## V2TiO4 in Cmmm, #65
r2SCAN linear response results
width of the magnon spectrum calculated by linear response: 154 meV
Curie-Weiss temperature from linear response: -940 K
magnon velocity from linear response: 58.1 km s⁻¹
mean-field Néel temperature T_N from linear-response theory: 699 K

## Fe2OCl4 in C2/m
r2SCAN+U+rVV10 results
density: 3.13 g/cc

## Ti2O3F2 in Cmmm, #65
r2SCAN+rVV10 results
density: 3.41 g/cc
formation energy with respect to competing phases: 22 meV atom⁻¹
cohesive energy of the solid: 6.36 eV per atom

## Os2ThO6 in P2_1/m, #11
r²SCAN results
E_f: -2.0 eV per atom

## Ti6AlGe in P-6m2
r²SCAN results
E_f: -0.4 eV per atom

## Ag4SiO4 in I-4m2, #119
HSE results
theoretical energy band gap: 2.0 eV

## Ni3ScTh6 in P6_3mc, #186
LDA results
density: 11.42 g/cc
total DOS at the Fermi energy: 1.09 per eV per atom

## Pd2Hg2Se3S in P1, #1
vdW-DF-cx results
V/N: 22 Å3/atom